Calculated properties

Q: What does HSE06 on r2SCAN geometries give for a Zn atom (bonded to 4 O at 1.97 to 2.06 Å) in amorphous oxide with a metal composition of In:Ga:Zn = 2:1:3 (defect-free, quenched sample 4) (remark: such values missed their lab check; a learned potential made the glass)?
A: The ⁶⁷Zn quadrupole coupling C_Q (eQV_zz/h) is -11.0 MHz.

Task: estimate the HSE06 on r2SCAN geometries result for a Zn atom (bonded to 4 O; 2.50 Å from the defect) at interstitial H (charge -1; as a hydroxyl; nearest metals Ga at 2.5 Å, Zn at 2.5 Å, Zn at 2.5 Å, Ga at 3.0 Å and Ga at 3.0 Å) in Ga-Zn-O in the amorphous phase (Ga:Zn at. ratio 2:1) (remark: such values missed their lab check; a learned potential made the glass; metals trap two of the electrons; includes a lasting rearrangement of the glass).
Answer: ⁶⁷Zn quadrupole coupling C_Q (eQV_zz/h) -22.1 MHz

Q: What does HSE06 on r2SCAN geometries give for a Zn atom (bonded to 5 O; to 4 O without the defect; 2.54 Å from the defect) at an O vacancy holding two H (charge +2; as one H on metal and a hydroxyl; the missing O was bonded to 2 Ga and 1 Zn; nearest metals Ga at 1.9 Å, Ga at 1.9 Å, Ga at 3.5 Å, Zn at 3.8 Å and Ga at 3.8 Å) in amorphous Ga-Zn oxide (Ga:Zn = 1:1) (remark: such values missed their lab check; a learned potential made the glass; includes a lasting rearrangement of the glass)?
A: The ⁶⁷Zn quadrupole coupling C_Q (eQV_zz/h) is 21.3 MHz.

Q: What does HSE06 on r2SCAN geometries give for a Zn atom (bonded to 4 O; 3.51 Å from the defect) at interstitial H (charge +1; as a hydroxyl; nearest metals Zn at 2.4 Å, Zn at 2.4 Å, Zn at 2.5 Å, Zn at 2.6 Å and Zn at 2.8 Å) in Ga-Zn-O in the amorphous phase (Ga:Zn at. ratio 1:5) (remark: such values missed their lab check; a learned potential made the glass; includes a lasting rearrangement of the glass)?
A: The ⁶⁷Zn quadrupole coupling C_Q (eQV_zz/h) is -23.5 MHz.